DFT results

At the HSE level, UAc2CeN4 in P2/m, #10 shows a calculated band-gap energy of 0.00 eV.

According to r²SCAN, MgBa3Ge2O8 in P-3m1, #164 has an average Bader volume of Ba of 22.9 Å^3, an average Bader volume of Mg of 4.8 Å^3, an average Bader volume of Ge of 7.7 Å^3 and an average Bader volume of O of 15.1 Å^3.

According to r²SCAN, Hf2Cu2Sn in Cmmm has a main component V_zz of the EFG tensor at Hf of -11.7 ×10²¹ V/m², an EFG asymmetry parameter η at the Hf site of 0.50, an abs(C_Q) for Hf of 950 MHz, a highest zero-field quadrupole resonance frequency of the Hf nuclei of 198 MHz, a main component V_zz of the EFG tensor at Cu of -4.53 ×10²¹ V/m² and an EFG asymmetry parameter η at the Cu site of 0.72.

At the r²SCAN level, ordered ZrSb0.5P0.5 in P63/mmc, #194 shows an electronic density of states at the Fermi level N(E_F) of 0.25 per eV per atom.

According to r²SCAN, CrFe6B2 in Immm has a distance between nearest boron atoms of 1.73 Å, a nearest-neighbour Fe–B distance of 2.09 Å and a nearest-neighbour Cr–Fe distance of 2.40 Å.

At the r²SCAN level, Co13Fe4La2 in R3m, #160 shows a cell volume per atom of 13.5 Å³/atom.

According to r²SCAN, Zn16MgY2 in R3m, #160 has an Y 4d partial density of states at the Fermi level per eV per Y atom of 0.69 and a Zn 3d partial density of states at the Fermi level per eV per Zn atom of 0.005.

As measured, Mg7Si2O14H6 (P63) has a formation enthalpy of -7114.6 kJ/mol (phase A, 298 K, drop solution calorimetry). At the r²SCAN level, Mg7Si2O14H6 in P63, #173 shows a formation energy of -2.46 eV per atom.

At the r²SCAN level, TbAs in Fm-3m shows a bare conduction-electron plasma energy E_p of 2.03 eV, a lowest plasmon energy of 11.18 eV, a solar absorptance of an opaque sample of 63 %, a daylight transmittance of a 10 nm film of 41 % and a mean imaginary part of the interband dielectric function from 800 to 2500 nm of 7.8.

According to r²SCAN, Ni11Zr9 in I4/m, #87 has a mean imaginary part of the interband dielectric function from 800 to 2500 nm of 44.

At the r²SCAN level, PtNa2H2F8 in C2/m, #12 shows a ⟨q_Bader⟩(Na) of 0.92 e, a ⟨q_Bader⟩(Pt) of 2.04 e, a ⟨q_Bader⟩(H) of 0.76 e and a ⟨q_Bader⟩(F) of -0.67 e.

At the r²SCAN level, ordered TiTa1.5Nb0.5 in P21/m, #11 shows a ⟨q_Bader⟩(Ti) of 0.90 e, a ⟨q_Bader⟩(Ta) of -0.50 e and a ⟨q_Bader⟩(Nb) of -0.30 e.

At the r²SCAN level, Ga4Cu2NiSr in R-3m, #166 shows a Re(ε) at 633 nm of -3.6 and an imaginary dielectric function ε_2(633 nm) of 12.

According to r²SCAN, Bi2ZnS4 in C2/m has a ⟨q_Bader⟩(Bi) of 1.36 e, a ⟨q_Bader⟩(Zn) of 1.01 e and a ⟨q_Bader⟩(S) of -0.93 e.

According to r2SCAN+U, RbNp(SO4)2 in P21/c has an onset of opposite-spin states below the top of the valence band of 2.40 eV and a width of the fully spin-polarized energy window above the CBM of 0.83 eV.

At the r²SCAN level, SrRhCuZn in R3m shows a cell volume per atom of 21.0 Å³/atom.

At the r²SCAN level, IrCa4Ge in C2/c, #15 shows a logarithmic volume derivative of the magnetic moment of -3.18 and a hydrostatic bulk modulus of 35.4 GPa.

At the r²SCAN level, Al4FeY in P21/m, #11 shows an electronic density of states at the Fermi level N(E_F) of 0.33 per eV per atom.

According to r2SCAN+U+rVV10, CsMn2PuCl8 in R-3 has a density-of-states mass of conduction electrons of 29 m_0, a N_C (300 K) of 4e+21 per cm³, a splitting between the lowest CB and the next like-spin CB of 0.00 eV, a DOS effective mass m*_DOS (holes) of 23 m_0, a hole effective density of states (Nv) at room temperature of 2.8e+21 per cm³ and an energy offset ΔE to the next same-spin valence band of 0.23 eV.

At the r²SCAN level, Y2Au4Zn3Al in P-4m2 shows a nearest-neighbour Au–Zn distance of 2.48 Å, a nearest-neighbour Au–Al distance of 2.58 Å and a nearest-neighbour Y–Au distance of 3.20 Å.

According to r²SCAN, SrMg10Ag2 in Fmmm has a product of resistivity and electron mean free path along the least favourable axis of 14.5 ×10⁻¹⁶ Ω m².

At the r²SCAN level, Ba2RuO5(OH) in Cm shows a Ba 5p orbital occupancy per atom of 5.9, a barium 5p band centre (filled states only, valence band top at zero) of -11.11 eV, a Ru 4d orbital occupancy per atom of 5.3, a ruthenium 4d band centre (filled states only, valence band top at zero) of -5.69 eV, an O 2p orbital occupancy per atom of 4.9 and an oxygen 2p band centre (filled states only, valence band top at zero) of -2.77 eV.

In experiments on BN (P63/mmc), the band gap is 6.4 eV (hexagonal, approximate). According to HSE, h-BN in P63/mmc has a calculated band-gap energy of 4.87 eV.

At the r²SCAN level, Pt2Ge3 in P63/mmc shows a nearest-neighbour Pt–Ge distance of 2.51 Å.

At the r2SCAN with spin–orbit coupling level, NbTlH2Cl8 in P-1, #2 shows a r2SCAN+SOC band gap of 2.33 eV.

At the r²SCAN level, InMg7 in I4/mmm, #139 shows a cell volume per atom of 22.5 Å³/atom.

At the r2SCAN+U level, MnBiO4 in Cmcm, #63 shows an energy above the convex hull of 186 meV per atom, a mass density of 6.25 g/cm^3 and a ΔE_f with SOC of -1.273 eV per atom.

At the r²SCAN level, RhNb8Si2Sb4 in I-42m, #121 shows a Re(ε) at 633 nm of 0.14 and an imaginary dielectric function ε_2(633 nm) of 25.

At the r2SCAN shifted to the HSE06 gap level, Ba3BiB3O9 in R-3, #148 shows a direct-transition absorption onset at α = 1 × 10⁴ cm⁻¹ of 4.65 eV, a calculated onset–gap separation (E_onset − E_gap) of 0.02 eV, a direct-transition absorption onset at α = 10 × 10⁴ cm⁻¹ of 4.68 eV, an α_dir(589 nm) of 0.00 per μm and a η_max of an ideal 0.5 μm thick solar cell (direct transitions only) of 0.0 %.

At the r2SCAN+rVV10 level, ordered PtSe1.5S0.5 in P-3m1, #164 shows a bulk elastic modulus of 46 GPa.

At the r2SCAN+U level, InFe2Ba3O9 in P-3m1, #164 shows a ⟨q_Bader⟩(Ba) of 1.59 e, a ⟨q_Bader⟩(Fe) of 1.95 e, a ⟨q_Bader⟩(In) of 1.97 e and a ⟨q_Bader⟩(O) of -1.18 e.

According to r²SCAN, V3MoRh2 in Cmmm has a calculated band-gap energy of 0.00 eV.